orthorhombic La$_4$Pd$_3$Ga (Pmm2), (010) surface plane, La$_2$Pd$_2$-terminated, with La$_2$PdGa beneath / r²SCAN / E$_{vac}$ − E$_F$ 2.93 eV